{"formula": "amorphous InGaZnO4 of low density (5.24 g/cm³)", "case": "O atom (neighbours Ga at 1.80 Å (which has 3 O), Zn at 1.93 Å (4 O), Zn at 1.95 Å (4 O); 2.88 Å from the defect) at an O vacancy holding two H (charge 0; as two H on metals; the missing O was bonded to 2 Ga and 1 Zn; nearest metals Ga at 1.7 Å, Ga at 1.9 Å, Zn at 3.4 Å, In at 3.9 Å and Ga at 4.1 Å)", "xc": "r2SCAN ΔSCF", "remark": "not checked against measurements; a learned potential made the glass", "XPS chemical shift ΔEb of the O 1s level relative to its mean in the defect-free film [eV]": -0.32}